Calculated properties

ScSbO$_4$ [P2$_1$/c, No. 14] was studied in DFT-HSE06, where its mean electron effective mass equals 0.46 m_e.